Relaxed structures from a DFT study of the etch step (*Si)2(*SiF)SiF + NF3(g) → (*Si)(*SiF)SiF2 + *Si(NF2) (NF3 breaking the Si-Si back bond) on Si(100)-(2×1), with one F on each dimer atom

They can include metastable forms, forms that only their symmetry keeps from distorting, and reference structures, such as a clean host or a free molecule. Many lattices were held, and may come from another functional. Learned potentials proposed many of the starting structures, and made any amorphous part.

A slab (11 F, 16 H, 1 N and 56 Si atoms), relaxed in r2SCAN+rVV10 with the first 32 atoms held:
84
Lattice="10.8715 0 0 0 10.8715 0 0 0 25" pbc="T T F"
H 0.806 0.806 6.004
H 6.24 0.804 6
H 1.912 1.912 6.004
H 7.35 1.914 6
H 3.523 3.523 6.004
H 8.957 3.522 6
H 4.63 4.63 6.004
H 10.068 4.632 6
H 0.804 6.24 6
H 6.241 6.241 6.004
H 1.914 7.35 6
H 7.348 7.348 6.004
H 3.522 8.957 6
H 8.959 8.959 6.004
H 4.632 10.068 6
H 10.066 10.066 6.004
Si 0 0 6.927
Si 5.436 0 6.927
Si 2.718 2.718 6.927
Si 8.154 2.718 6.927
Si 0 5.436 6.927
Si 5.436 5.436 6.927
Si 2.718 8.154 6.927
Si 8.154 8.154 6.927
Si 4.077 1.359 8.286
Si 9.513 1.359 8.286
Si 1.359 4.077 8.286
Si 6.795 4.077 8.286
Si 4.077 6.795 8.286
Si 9.513 6.795 8.286
Si 1.359 9.513 8.286
Si 6.795 9.513 8.286
Si 8.136 0.018 9.641
Si 5.455 2.7 9.641
Si 10.853 2.736 9.641
Si 8.172 5.417 9.641
Si 2.699 5.457 9.642
Si 0.022 8.134 9.642
Si 5.415 8.173 9.642
Si 2.738 10.85 9.642
Si 1.359 1.356 10.928
Si 4.077 4.08 10.929
Si 6.792 6.794 10.929
Si 9.516 9.513 10.928
Si 6.794 1.357 11.063
Si 9.514 4.077 11.063
Si 1.365 6.8 11.07
Si 4.072 9.507 11.07
Si 2.718 2.718 12.249
Si 8.155 8.153 12.249
Si 5.431 5.441 12.261
Si 0.006 10.866 12.26
Si 8.155 2.717 12.449
Si 0.005 5.438 12.451
Si 2.718 8.154 12.478
Si 5.434 10.867 12.452
Si 9.567 1.304 13.717
Si 4.022 1.412 13.714
Si 1.417 4.024 13.717
Si 6.742 4.129 13.716
Si 4.134 6.739 13.749
Si 9.46 6.85 13.714
Si 6.849 9.455 13.717
Si 1.303 9.569 13.748
Si 2.213 0.523 14.925
Si 0.497 2.224 14.917
Si 4.941 3.211 14.917
Si 3.227 4.915 14.929
Si 7.661 5.93 14.916
Si 5.959 7.645 14.93
Si 10.351 8.658 14.926
Si 8.649 10.374 14.918
F 2.608 0.195 16.447
F 0.11 2.612 16.425
F 5.329 2.82 16.424
F 8.052 5.542 16.423
F 2.698 8.182 16.38
F 10.68 8.262 16.447
F 8.261 10.762 16.426
F 2.841 5.242 16.45
F 5.633 8.03 16.451
N 2.329 8.551 17.707
F 3.55 8.855 18.246
F 2.067 7.327 18.259

A slab (11 F, 16 H, 1 N and 56 Si atoms), relaxed in r2SCAN+rVV10 with the first 32 atoms held:
84
Lattice="10.8715 0 0 0 10.8715 0 0 0 25" pbc="T T F"
H 0.806 0.806 6.004
H 6.24 0.804 6
H 1.912 1.912 6.004
H 7.35 1.914 6
H 3.523 3.523 6.004
H 8.957 3.522 6
H 4.63 4.63 6.004
H 10.068 4.632 6
H 0.804 6.24 6
H 6.241 6.241 6.004
H 1.914 7.35 6
H 7.348 7.348 6.004
H 3.522 8.957 6
H 8.959 8.959 6.004
H 4.632 10.068 6
H 10.066 10.066 6.004
Si 0 0 6.927
Si 5.436 0 6.927
Si 2.718 2.718 6.927
Si 8.154 2.718 6.927
Si 0 5.436 6.927
Si 5.436 5.436 6.927
Si 2.718 8.154 6.927
Si 8.154 8.154 6.927
Si 4.077 1.359 8.286
Si 9.513 1.359 8.286
Si 1.359 4.077 8.286
Si 6.795 4.077 8.286
Si 4.077 6.795 8.286
Si 9.513 6.795 8.286
Si 1.359 9.513 8.286
Si 6.795 9.513 8.286
Si 8.135 0.019 9.636
Si 10.853 2.737 9.636
Si 2.705 5.448 9.636
Si 0.029 8.129 9.638
Si 5.423 8.167 9.636
Si 2.742 10.843 9.638
Si 5.457 2.708 9.651
Si 8.163 5.414 9.652
Si 1.362 1.354 10.918
Si 9.518 9.509 10.918
Si 4.085 4.107 10.961
Si 6.763 6.789 10.963
Si 6.794 1.355 11.066
Si 9.517 4.077 11.066
Si 1.375 6.787 11.06
Si 4.085 9.497 11.061
Si 10.87 0.002 12.242
Si 2.729 2.7 12.24
Si 8.171 8.144 12.241
Si 5.374 5.495 12.333
Si 8.151 2.721 12.445
Si 0.024 5.425 12.448
Si 2.746 8.126 12.446
Si 5.448 10.848 12.45
Si 9.569 1.304 13.718
Si 4.033 1.391 13.703
Si 1.434 3.998 13.706
Si 6.727 4.147 13.716
Si 9.483 6.84 13.703
Si 6.876 9.44 13.708
Si 1.31 9.562 13.701
Si 3.904 6.97 14.213
Si 2.223 0.492 14.908
Si 0.513 2.205 14.911
Si 4.961 3.174 14.917
Si 7.701 5.913 14.918
Si 10.382 8.649 14.909
Si 8.67 10.36 14.913
Si 3.23 4.839 14.975
Si 6.036 7.643 14.976
F 3.075 7.807 15.423
F 2.622 0.141 16.422
F 0.127 2.593 16.418
F 5.369 2.756 16.411
F 8.122 5.506 16.412
F 10.733 8.248 16.422
F 8.283 10.747 16.421
F 2.781 5.004 16.511
F 5.868 8.091 16.513
N 2.351 8.532 17.772
F 2.145 7.268 18.158
F 3.596 8.791 18.186

A slab (11 F, 16 H, 1 N and 56 Si atoms), relaxed in r2SCAN+rVV10 with the first 32 atoms held:
84
Lattice="10.8715 0 0 0 10.8715 0 0 0 25" pbc="T T F"
H 0.806 0.806 6.004
H 6.24 0.804 6
H 1.912 1.912 6.004
H 7.35 1.914 6
H 3.523 3.523 6.004
H 8.957 3.522 6
H 4.63 4.63 6.004
H 10.068 4.632 6
H 0.804 6.24 6
H 6.241 6.241 6.004
H 1.914 7.35 6
H 7.348 7.348 6.004
H 3.522 8.957 6
H 8.959 8.959 6.004
H 4.632 10.068 6
H 10.066 10.066 6.004
Si 0 0 6.927
Si 5.436 0 6.927
Si 2.718 2.718 6.927
Si 8.154 2.718 6.927
Si 0 5.436 6.927
Si 5.436 5.436 6.927
Si 2.718 8.154 6.927
Si 8.154 8.154 6.927
Si 4.077 1.359 8.286
Si 9.513 1.359 8.286
Si 1.359 4.077 8.286
Si 6.795 4.077 8.286
Si 4.077 6.795 8.286
Si 9.513 6.795 8.286
Si 1.359 9.513 8.286
Si 6.795 9.513 8.286
Si 8.132 0.019 9.643
Si 5.451 2.697 9.638
Si 10.856 2.739 9.648
Si 8.184 5.412 9.644
Si 2.696 5.456 9.644
Si 0.017 8.131 9.639
Si 5.417 8.17 9.643
Si 2.731 10.862 9.643
Si 1.365 1.373 10.945
Si 4.071 4.071 10.924
Si 6.801 6.791 10.922
Si 9.508 9.504 10.924
Si 6.786 1.359 11.064
Si 9.532 4.085 11.082
Si 1.356 6.799 11.068
Si 4.074 9.515 11.056
Si 5.424 5.432 12.243
Si 10.868 10.866 12.241
Si 2.723 2.738 12.287
Si 8.152 8.145 12.26
Si 8.144 2.728 12.446
Si 0.018 5.452 12.499
Si 2.709 8.159 12.458
Si 5.423 10.866 12.459
Si 9.541 1.289 13.683
Si 4.024 1.413 13.739
Si 6.741 4.152 13.714
Si 4.136 6.74 13.665
Si 6.824 9.435 13.716
Si 1.299 9.58 13.726
Si 1.444 4.044 13.776
Si 9.455 6.864 13.753
Si 2.2 0.514 14.942
Si 0.457 2.193 14.914
Si 7.641 5.946 14.943
Si 5.898 7.62 14.937
Si 10.36 8.686 14.937
Si 8.632 10.371 14.92
Si 5.048 3.142 14.983
Si 3.095 4.447 15.469
F 0.23 5.47 16.287
F 3.149 5.817 16.293
F 2.58 0.114 16.444
F 10.814 2.515 16.393
F 5.639 2.584 16.367
F 8.016 5.542 16.449
F 5.514 8.046 16.43
F 8.245 10.777 16.419
F 10.742 8.355 16.456
F 2.546 3.447 16.617
N 0.475 5.792 17.625
F 0.237 4.635 18.255

A slab (11 F, 16 H, 1 N and 56 Si atoms), relaxed in r2SCAN+rVV10 with the first 32 atoms held:
84
Lattice="10.8715 0 0 0 10.8715 0 0 0 25" pbc="T T F"
H 0.806 0.806 6.004
H 6.24 0.804 6
H 1.912 1.912 6.004
H 7.35 1.914 6
H 3.523 3.523 6.004
H 8.957 3.522 6
H 4.63 4.63 6.004
H 10.068 4.632 6
H 0.804 6.24 6
H 6.241 6.241 6.004
H 1.914 7.35 6
H 7.348 7.348 6.004
H 3.522 8.957 6
H 8.959 8.959 6.004
H 4.632 10.068 6
H 10.066 10.066 6.004
Si 0 0 6.927
Si 5.436 0 6.927
Si 2.718 2.718 6.927
Si 8.154 2.718 6.927
Si 0 5.436 6.927
Si 5.436 5.436 6.927
Si 2.718 8.154 6.927
Si 8.154 8.154 6.927
Si 4.077 1.359 8.286
Si 9.513 1.359 8.286
Si 1.359 4.077 8.286
Si 6.795 4.077 8.286
Si 4.077 6.795 8.286
Si 9.513 6.795 8.286
Si 1.359 9.513 8.286
Si 6.795 9.513 8.286
Si 8.131 0.019 9.643
Si 5.451 2.697 9.638
Si 10.857 2.739 9.647
Si 8.185 5.412 9.644
Si 2.696 5.456 9.644
Si 0.017 8.131 9.639
Si 5.417 8.171 9.643
Si 2.731 10.861 9.643
Si 1.366 1.374 10.945
Si 4.071 4.071 10.925
Si 6.801 6.791 10.921
Si 9.509 9.505 10.923
Si 6.786 1.359 11.064
Si 9.533 4.085 11.082
Si 1.356 6.798 11.069
Si 4.074 9.515 11.057
Si 5.424 5.433 12.244
Si 10.869 10.865 12.24
Si 2.723 2.738 12.289
Si 8.153 8.145 12.258
Si 8.145 2.727 12.444
Si 0.018 5.452 12.499
Si 2.711 8.156 12.46
Si 5.423 10.866 12.46
Si 9.541 1.288 13.683
Si 4.024 1.413 13.741
Si 6.742 4.152 13.711
Si 4.134 6.735 13.671
Si 6.826 9.434 13.714
Si 1.301 9.579 13.725
Si 1.443 4.043 13.778
Si 9.455 6.863 13.752
Si 2.201 0.513 14.943
Si 0.456 2.191 14.917
Si 7.643 5.944 14.943
Si 5.899 7.619 14.937
Si 10.362 8.685 14.936
Si 8.633 10.37 14.92
Si 5.05 3.144 14.983
Si 3.096 4.445 15.468
F 0.201 5.439 16.311
F 3.138 5.81 16.302
F 2.579 0.109 16.444
F 10.812 2.508 16.397
F 5.644 2.587 16.365
F 8.017 5.535 16.448
F 5.522 8.052 16.431
F 8.245 10.777 16.419
F 10.748 8.347 16.453
F 2.552 3.434 16.609
N 0.453 5.786 17.639
F 0.33 4.616 18.279

A slab (11 F, 16 H, 1 N and 56 Si atoms), relaxed in r2SCAN+rVV10 with the first 32 atoms held:
84
Lattice="10.8715 0 0 0 10.8715 0 0 0 25" pbc="T T F"
H 0.806 0.806 6.004
H 6.24 0.804 6
H 1.912 1.912 6.004
H 7.35 1.914 6
H 3.523 3.523 6.004
H 8.957 3.522 6
H 4.63 4.63 6.004
H 10.068 4.632 6
H 0.804 6.24 6
H 6.241 6.241 6.004
H 1.914 7.35 6
H 7.348 7.348 6.004
H 3.522 8.957 6
H 8.959 8.959 6.004
H 4.632 10.068 6
H 10.066 10.066 6.004
Si 0 0 6.927
Si 5.436 0 6.927
Si 2.718 2.718 6.927
Si 8.154 2.718 6.927
Si 0 5.436 6.927
Si 5.436 5.436 6.927
Si 2.718 8.154 6.927
Si 8.154 8.154 6.927
Si 4.077 1.359 8.286
Si 9.513 1.359 8.286
Si 1.359 4.077 8.286
Si 6.795 4.077 8.286
Si 4.077 6.795 8.286
Si 9.513 6.795 8.286
Si 1.359 9.513 8.286
Si 6.795 9.513 8.286
Si 2.724 0.007 9.613
Si 8.135 0.018 9.633
Si 10.85 2.748 9.643
Si 2.702 5.445 9.642
Si 0.028 8.121 9.635
Si 5.438 8.136 9.627
Si 5.452 2.716 9.651
Si 8.158 5.421 9.691
Si 1.348 1.365 10.926
Si 4.104 9.531 10.946
Si 9.506 9.49 10.901
Si 4.059 4.077 10.965
Si 6.72 6.756 11.027
Si 6.815 1.382 11.05
Si 9.565 4.105 11.106
Si 1.375 6.784 11.062
Si 10.837 0.006 12.217
Si 8.19 8.106 12.244
Si 2.739 2.671 12.275
Si 2.717 8.256 12.322
Si 5.272 5.436 12.441
Si 5.478 10.804 12.355
Si 8.154 2.763 12.451
Si 0.101 5.426 12.551
Si 4.034 1.238 13.627
Si 9.581 1.34 13.682
Si 6.943 9.495 13.654
Si 1.267 9.555 13.651
Si 1.572 3.982 13.84
Si 6.695 4.103 13.767
Si 9.472 6.822 13.76
Si 4.095 7.107 13.83
Si 2.211 0.422 14.888
Si 0.526 2.167 14.913
Si 5.165 2.761 14.948
Si 7.632 5.929 14.945
Si 10.359 8.676 14.912
Si 8.694 10.421 14.895
Si 6.061 7.778 14.955
N 2.786 7.566 15.148
F 1.689 6.638 15.24
Si 3.302 4.064 15.546
F 3.992 5.414 16.06
F 5.865 2.077 16.219
F 2.636 0.002 16.374
F 0.035 2.496 16.401
F 10.745 8.39 16.439
F 8.268 10.785 16.393
F 7.995 5.568 16.463
F 3.205 7.669 16.452
F 5.842 8.219 16.476
F 2.608 3.457 16.843

A slab (11 F, 16 H, 1 N and 56 Si atoms), relaxed in r2SCAN+rVV10 with the first 32 atoms held:
84
Lattice="10.8715 0 0 0 10.8715 0 0 0 25" pbc="T T F"
H 0.806 0.806 6.004
H 6.24 0.804 6
H 1.912 1.912 6.004
H 7.35 1.914 6
H 3.523 3.523 6.004
H 8.957 3.522 6
H 4.63 4.63 6.004
H 10.068 4.632 6
H 0.804 6.24 6
H 6.241 6.241 6.004
H 1.914 7.35 6
H 7.348 7.348 6.004
H 3.522 8.957 6
H 8.959 8.959 6.004
H 4.632 10.068 6
H 10.066 10.066 6.004
Si 0 0 6.927
Si 5.436 0 6.927
Si 2.718 2.718 6.927
Si 8.154 2.718 6.927
Si 0 5.436 6.927
Si 5.436 5.436 6.927
Si 2.718 8.154 6.927
Si 8.154 8.154 6.927
Si 4.077 1.359 8.286
Si 9.513 1.359 8.286
Si 1.359 4.077 8.286
Si 6.795 4.077 8.286
Si 4.077 6.795 8.286
Si 9.513 6.795 8.286
Si 1.359 9.513 8.286
Si 6.795 9.513 8.286
Si 2.727 0.005 9.614
Si 8.134 0.017 9.634
Si 5.46 2.703 9.643
Si 10.85 2.752 9.64
Si 2.696 5.453 9.644
Si 0.022 8.127 9.641
Si 5.437 8.137 9.626
Si 8.164 5.418 9.693
Si 1.347 1.368 10.917
Si 4.056 4.059 10.934
Si 9.494 9.491 10.914
Si 6.726 6.757 11.02
Si 4.111 9.534 10.951
Si 6.82 1.377 11.057
Si 9.575 4.105 11.116
Si 1.373 6.8 11.074
Si 10.82 0.033 12.21
Si 2.745 2.668 12.263
Si 8.177 8.105 12.266
Si 2.718 8.279 12.335
Si 5.279 5.405 12.392
Si 5.485 10.8 12.367
Si 8.16 2.76 12.458
Si 0.116 5.431 12.565
Si 4.031 1.238 13.624
Si 1.246 9.591 13.629
Si 9.579 1.346 13.712
Si 6.905 9.464 13.696
Si 1.626 3.999 13.837
Si 6.691 4.095 13.761
Si 9.469 6.813 13.77
Si 4.045 6.98 13.77
Si 2.206 0.44 14.885
Si 0.548 2.2 14.921
Si 7.611 5.927 14.948
N 2.422 7.138 14.887
Si 5.967 7.716 14.95
Si 10.373 8.669 14.9
Si 8.685 10.4 14.917
Si 5.168 2.748 14.953
Si 3.39 4.164 15.556
F 2.871 8.171 15.749
F 1.957 6.185 15.851
F 4.269 5.456 15.985
F 5.888 2.047 16.204
F 2.626 0.047 16.379
F 0.089 2.537 16.418
F 10.814 8.342 16.404
F 8.28 10.761 16.423
F 7.967 5.552 16.465
F 5.665 8.131 16.463
F 2.67 3.697 16.891

A slab (11 F, 16 H, 1 N and 56 Si atoms), relaxed in r2SCAN+rVV10 with the first 32 atoms held:
84
Lattice="10.8715 0 0 0 10.8715 0 0 0 25" pbc="T T F"
H 0.806 0.806 6.004
H 6.24 0.804 6
H 1.912 1.912 6.004
H 7.35 1.914 6
H 3.523 3.523 6.004
H 8.957 3.522 6
H 4.63 4.63 6.004
H 10.068 4.632 6
H 0.804 6.24 6
H 6.241 6.241 6.004
H 1.914 7.35 6
H 7.348 7.348 6.004
H 3.522 8.957 6
H 8.959 8.959 6.004
H 4.632 10.068 6
H 10.066 10.066 6.004
Si 0 0 6.927
Si 5.436 0 6.927
Si 2.718 2.718 6.927
Si 8.154 2.718 6.927
Si 0 5.436 6.927
Si 5.436 5.436 6.927
Si 2.718 8.154 6.927
Si 8.154 8.154 6.927
Si 4.077 1.359 8.286
Si 9.513 1.359 8.286
Si 1.359 4.077 8.286
Si 6.795 4.077 8.286
Si 4.077 6.795 8.286
Si 9.513 6.795 8.286
Si 1.359 9.513 8.286
Si 6.795 9.513 8.286
Si 8.135 0.019 9.641
Si 5.456 2.699 9.641
Si 10.853 2.736 9.641
Si 8.172 5.416 9.641
Si 2.698 5.457 9.642
Si 0.022 8.135 9.641
Si 5.415 8.173 9.641
Si 2.737 10.85 9.641
Si 1.358 1.356 10.928
Si 4.078 4.079 10.928
Si 6.792 6.794 10.928
Si 9.516 9.513 10.928
Si 6.794 1.357 11.063
Si 9.514 4.078 11.063
Si 1.364 6.8 11.069
Si 4.072 9.508 11.069
Si 2.717 2.718 12.248
Si 8.154 8.155 12.248
Si 5.431 5.441 12.26
Si 0.004 10.867 12.26
Si 8.155 2.717 12.448
Si 0.002 5.44 12.451
Si 2.718 8.154 12.476
Si 5.432 10.869 12.451
Si 9.566 1.305 13.719
Si 4.02 1.413 13.715
Si 1.414 4.024 13.714
Si 6.742 4.129 13.716
Si 4.133 6.738 13.747
Si 9.459 6.852 13.716
Si 6.848 9.457 13.714
Si 1.302 9.57 13.745
Si 2.211 0.521 14.926
Si 0.496 2.225 14.918
Si 4.939 3.213 14.916
Si 3.224 4.914 14.926
Si 7.659 5.933 14.916
Si 5.957 7.648 14.926
Si 10.352 8.66 14.926
Si 8.648 10.375 14.919
F 2.606 0.187 16.446
F 0.111 2.614 16.427
F 5.325 2.825 16.424
F 2.838 5.234 16.448
F 8.046 5.547 16.424
F 5.638 8.035 16.448
F 2.704 8.172 16.354
F 10.687 8.265 16.446
F 8.259 10.761 16.427
N 2.343 8.529 17.689
F 2.073 7.301 18.227
F 3.57 8.812 18.226

A slab (11 F, 16 H, 1 N and 56 Si atoms), relaxed in r2SCAN+rVV10 with the first 32 atoms held:
84
Lattice="10.8715 0 0 0 10.8715 0 0 0 25" pbc="T T F"
H 0.806 0.806 6.004
H 6.24 0.804 6
H 1.912 1.912 6.004
H 7.35 1.914 6
H 3.523 3.523 6.004
H 8.957 3.522 6
H 4.63 4.63 6.004
H 10.068 4.632 6
H 0.804 6.24 6
H 6.241 6.241 6.004
H 1.914 7.35 6
H 7.348 7.348 6.004
H 3.522 8.957 6
H 8.959 8.959 6.004
H 4.632 10.068 6
H 10.066 10.066 6.004
Si 0 0 6.927
Si 5.436 0 6.927
Si 2.718 2.718 6.927
Si 8.154 2.718 6.927
Si 0 5.436 6.927
Si 5.436 5.436 6.927
Si 2.718 8.154 6.927
Si 8.154 8.154 6.927
Si 4.077 1.359 8.286
Si 9.513 1.359 8.286
Si 1.359 4.077 8.286
Si 6.795 4.077 8.286
Si 4.077 6.795 8.286
Si 9.513 6.795 8.286
Si 1.359 9.513 8.286
Si 6.795 9.513 8.286
Si 8.133 0.02 9.637
Si 5.458 2.703 9.647
Si 10.852 2.739 9.637
Si 8.169 5.413 9.647
Si 2.697 5.456 9.638
Si 0.029 8.13 9.642
Si 5.415 8.174 9.638
Si 2.742 10.842 9.642
Si 1.359 1.355 10.915
Si 4.061 4.085 10.942
Si 6.787 6.81 10.942
Si 9.517 9.513 10.915
Si 6.795 1.358 11.067
Si 9.514 4.077 11.068
Si 1.371 6.788 11.072
Si 4.084 9.501 11.072
Si 10.865 0.006 12.238
Si 2.715 2.699 12.25
Si 5.467 5.405 12.248
Si 8.173 8.157 12.25
Si 8.157 2.714 12.453
Si 0.009 5.43 12.455
Si 2.741 8.131 12.464
Si 5.441 10.862 12.455
Si 9.571 1.3 13.721
Si 4.021 1.398 13.717
Si 1.419 4.004 13.709
Si 6.744 4.128 13.736
Si 9.474 6.85 13.717
Si 6.867 9.452 13.709
Si 1.297 9.574 13.693
Si 3.797 7.074 14.344
Si 2.212 0.489 14.92
Si 0.507 2.208 14.92
Si 4.938 3.201 14.915
Si 7.67 5.934 14.915
Si 10.383 8.659 14.92
Si 8.664 10.364 14.921
Si 3.201 4.867 14.982
Si 6.004 7.671 14.981
F 2.976 7.896 15.507
F 2.603 0.108 16.424
F 0.111 2.604 16.421
F 5.335 2.807 16.416
F 8.064 5.538 16.417
F 10.764 8.269 16.424
F 8.269 10.76 16.422
F 2.758 4.989 16.521
F 5.882 8.113 16.521
F 2.088 7.285 18.278
N 2.239 8.633 18.33
F 3.587 8.794 18.279

A slab (11 F, 16 H, 1 N and 56 Si atoms), relaxed in r2SCAN+rVV10 with the first 32 atoms held:
84
Lattice="10.8715 0 0 0 10.8715 0 0 0 25" pbc="T T F"
H 0.806 0.806 6.004
H 6.24 0.804 6
H 1.912 1.912 6.004
H 7.35 1.914 6
H 3.523 3.523 6.004
H 8.957 3.522 6
H 4.63 4.63 6.004
H 10.068 4.632 6
H 0.804 6.24 6
H 6.241 6.241 6.004
H 1.914 7.35 6
H 7.348 7.348 6.004
H 3.522 8.957 6
H 8.959 8.959 6.004
H 4.632 10.068 6
H 10.066 10.066 6.004
Si 0 0 6.927
Si 5.436 0 6.927
Si 2.718 2.718 6.927
Si 8.154 2.718 6.927
Si 0 5.436 6.927
Si 5.436 5.436 6.927
Si 2.718 8.154 6.927
Si 8.154 8.154 6.927
Si 4.077 1.359 8.286
Si 9.513 1.359 8.286
Si 1.359 4.077 8.286
Si 6.795 4.077 8.286
Si 4.077 6.795 8.286
Si 9.513 6.795 8.286
Si 1.359 9.513 8.286
Si 6.795 9.513 8.286
Si 8.133 0.019 9.638
Si 5.458 2.703 9.647
Si 10.851 2.739 9.638
Si 8.168 5.413 9.647
Si 2.697 5.456 9.638
Si 0.029 8.13 9.642
Si 5.416 8.174 9.638
Si 2.742 10.843 9.642
Si 1.359 1.355 10.915
Si 4.062 4.085 10.943
Si 6.788 6.81 10.944
Si 9.517 9.512 10.917
Si 6.795 1.358 11.067
Si 9.513 4.078 11.068
Si 1.37 6.788 11.071
Si 4.084 9.501 11.071
Si 10.866 0.006 12.239
Si 2.716 2.697 12.249
Si 5.468 5.405 12.249
Si 8.175 8.155 12.253
Si 8.157 2.714 12.453
Si 0.009 5.431 12.456
Si 2.74 8.13 12.462
Si 5.443 10.861 12.455
Si 9.57 1.299 13.72
Si 4.021 1.395 13.717
Si 1.419 4.003 13.706
Si 6.745 4.127 13.738
Si 9.476 6.85 13.725
Si 6.868 9.45 13.71
Si 1.298 9.574 13.695
Si 3.798 7.07 14.339
Si 2.211 0.49 14.922
Si 0.506 2.208 14.918
Si 4.939 3.197 14.914
Si 7.671 5.932 14.919
Si 10.386 8.663 14.926
Si 8.661 10.364 14.922
Si 3.202 4.862 14.978
Si 6.003 7.667 14.98
F 2.981 7.895 15.502
F 2.597 0.119 16.429
F 0.108 2.605 16.418
F 5.33 2.803 16.417
F 8.063 5.538 16.422
F 10.779 8.289 16.433
F 8.254 10.765 16.419
F 2.765 4.98 16.519
F 5.869 8.107 16.52
F 2.071 7.208 18.235
N 2.367 8.529 18.331
F 1.792 8.889 19.508

A slab (11 F, 16 H, 1 N and 56 Si atoms), relaxed in r2SCAN+rVV10 with the first 32 atoms held:
84
Lattice="10.8715 0 0 0 10.8715 0 0 0 25" pbc="T T F"
H 0.806 0.806 6.004
H 6.24 0.804 6
H 1.912 1.912 6.004
H 7.35 1.914 6
H 3.523 3.523 6.004
H 8.957 3.522 6
H 4.63 4.63 6.004
H 10.068 4.632 6
H 0.804 6.24 6
H 6.241 6.241 6.004
H 1.914 7.35 6
H 7.348 7.348 6.004
H 3.522 8.957 6
H 8.959 8.959 6.004
H 4.632 10.068 6
H 10.066 10.066 6.004
Si 0 0 6.927
Si 5.436 0 6.927
Si 2.718 2.718 6.927
Si 8.154 2.718 6.927
Si 0 5.436 6.927
Si 5.436 5.436 6.927
Si 2.718 8.154 6.927
Si 8.154 8.154 6.927
Si 4.077 1.359 8.286
Si 9.513 1.359 8.286
Si 1.359 4.077 8.286
Si 6.795 4.077 8.286
Si 4.077 6.795 8.286
Si 9.513 6.795 8.286
Si 1.359 9.513 8.286
Si 6.795 9.513 8.286
Si 8.133 0.019 9.642
Si 5.449 2.698 9.638
Si 10.857 2.737 9.647
Si 8.187 5.412 9.645
Si 2.695 5.457 9.642
Si 0.016 8.13 9.639
Si 5.417 8.169 9.639
Si 2.731 10.865 9.638
Si 1.363 1.368 10.946
Si 4.063 4.068 10.924
Si 6.797 6.787 10.921
Si 9.507 9.504 10.925
Si 4.073 9.519 11.045
Si 6.786 1.359 11.061
Si 9.537 4.083 11.083
Si 1.357 6.798 11.069
Si 5.42 5.426 12.237
Si 10.867 10.862 12.247
Si 2.721 2.73 12.286
Si 8.145 8.146 12.255
Si 8.145 2.725 12.44
Si 2.699 8.183 12.439
Si 5.429 10.857 12.447
Si 0.028 5.446 12.5
Si 4.18 6.815 13.623
Si 9.537 1.286 13.685
Si 4.02 1.39 13.723
Si 6.735 4.147 13.703
Si 9.45 6.855 13.734
Si 6.837 9.447 13.724
Si 1.293 9.575 13.74
Si 1.443 4.023 13.79
Si 2.189 0.521 14.938
Si 0.439 2.197 14.905
Si 7.639 5.941 14.929
Si 5.924 7.644 14.936
Si 10.348 8.667 14.932
Si 8.638 10.374 14.919
Si 5.064 3.097 14.963
Si 3.086 4.327 15.497
F 3.203 5.734 16.239
F 5.679 2.54 16.337
F 2.588 0.167 16.447
F 10.803 2.567 16.379
F 8.018 5.533 16.432
F 5.535 8.037 16.438
F 10.704 8.278 16.446
F 8.257 10.775 16.423
F 2.56 3.357 16.664
N 2.626 8.343 17.446
F 2.028 7.427 18.247
F 3.417 9.033 18.297

A slab (11 F, 16 H, 1 N and 56 Si atoms), relaxed in r2SCAN+rVV10 with the first 32 atoms held:
84
Lattice="10.8715 0 0 0 10.8715 0 0 0 25" pbc="T T F"
H 0.806 0.806 6.004
H 6.24 0.804 6
H 1.912 1.912 6.004
H 7.35 1.914 6
H 3.523 3.523 6.004
H 8.957 3.522 6
H 4.63 4.63 6.004
H 10.068 4.632 6
H 0.804 6.24 6
H 6.241 6.241 6.004
H 1.914 7.35 6
H 7.348 7.348 6.004
H 3.522 8.957 6
H 8.959 8.959 6.004
H 4.632 10.068 6
H 10.066 10.066 6.004
Si 0 0 6.927
Si 5.436 0 6.927
Si 2.718 2.718 6.927
Si 8.154 2.718 6.927
Si 0 5.436 6.927
Si 5.436 5.436 6.927
Si 2.718 8.154 6.927
Si 8.154 8.154 6.927
Si 4.077 1.359 8.286
Si 9.513 1.359 8.286
Si 1.359 4.077 8.286
Si 6.795 4.077 8.286
Si 4.077 6.795 8.286
Si 9.513 6.795 8.286
Si 1.359 9.513 8.286
Si 6.795 9.513 8.286
Si 8.132 0.018 9.639
Si 5.45 2.698 9.637
Si 10.858 2.743 9.648
Si 2.693 5.454 9.645
Si 0.017 8.128 9.642
Si 5.42 8.159 9.636
Si 2.727 10.87 9.634
Si 8.192 5.413 9.652
Si 1.363 1.377 10.948
Si 4.061 4.062 10.927
Si 6.794 6.779 10.932
Si 9.502 9.5 10.923
Si 4.062 9.507 11.021
Si 6.793 1.364 11.056
Si 9.559 4.1 11.097
Si 1.354 6.793 11.076
Si 10.854 0.002 12.233
Si 2.727 2.726 12.304
Si 5.404 5.42 12.25
Si 8.152 8.134 12.262
Si 8.153 2.747 12.428
Si 2.684 8.193 12.432
Si 5.425 10.832 12.403
Si 0.056 5.451 12.551
Si 4.173 6.84 13.62
Si 4.017 1.322 13.692
Si 9.554 1.328 13.671
Si 6.729 4.135 13.706
Si 6.828 9.453 13.695
Si 1.25 9.572 13.727
Si 9.444 6.858 13.774
Si 1.515 4.039 13.854
Si 2.185 0.48 14.931
Si 0.47 2.199 14.921
Si 5.135 2.944 14.943
Si 7.615 5.94 14.943
Si 5.916 7.664 14.929
Si 10.27 8.736 14.934
Si 8.589 10.442 14.879
Si 3.229 4.196 15.565
F 1.475 6.771 15.843
N 2.375 7.811 16.036
F 5.809 2.335 16.268
F 2.59 0.06 16.425
F 10.817 2.537 16.397
F 3.673 5.507 16.361
F 5.495 8.074 16.419
F 8.189 10.842 16.377
F 7.978 5.536 16.451
F 10.548 8.514 16.501
F 2.589 3.285 16.72
F 2.511 7.865 17.357
